DFT results

1. CsCl-type NiAl Σ3 (112)[1-10] symmetric tilt boundary with S replacing Ni, areal solute density 1.24 atoms/nm²: RPBE (remark: not checked against measurements) most-stable-site segregation energy, bulk NiAl same-site reference, negative when bound -0.63 eV